First-principles data

Q: What does DFT-PBEsol give for ordered HfZr0.5Ti1.5CN2 in Amm2, No. 38 (remark: doubtful: it includes the strain energy of another functional's geometry)?
A: The ΔHf is -1.60 eV atom⁻¹.

Task: estimate the DFT-PBE result for the point defect In_{Ga} in ordered Ga0.5Al0.5 in Aem2, No. 39 (1 out of 16).
Answer: lattice parameter a 4.585 Å, b lattice parameter 4.531 Å, c lattice constant 7.836 Å, avg. dopant–NN distance (7 neighbors) 2.864 Å and volume change per atom 1.414 %

Task: estimate the PBE+D3(BJ) result for Sb substituting for Mo in MoSTe in P63mc (1 in 8).
Answer: substitution energy E_sub 3.86 eV

Task: estimate the PET-MAD-S 1.6 (machine-learned potential) result for the (100) surface of Zn5SSe4 in I-4m2 (5.9 Å film).
Answer: E_surf 0.49 J/m²